Computed values

[r2SCAN, for the best-conducting or the mean polarisation] barium molybdenum oxide (Ba2MoO4) [I4/mmm]: threshold energy for interband transitions to give ε″ = 1 (most conductive or averaged polarisation) = 1.23 eV, lowest plasmon energy (best-conducting or mean polarization) = 0.95 eV
[r2SCAN+rVV10] barium cadmium telluride (Ba2CdTe4) [Pc]: shear modulus μ = 18 GPa, modulus of elasticity = 45 GPa